DFT results

ordered Ga1.5Al0.5O3 (R3), germanium incorporated on the gallium sublattice (site 2 of 3), 16.7% Ge doping | PBE+D3(BJ) (remark: doubtful: the moment doesn't fit the electron count, so bands are partly filled on this k-mesh) | net spin magnetization integrated over the cell: 0.695 Bohr magnetons | highest spin magnetic moment among all atomic sites: 0.190 Bohr magnetons
ordered Sn0.5Si0.5O2 (Pmn2_1) | rigid-ion Morse (force field) | volume: 10.1 Å^3/atom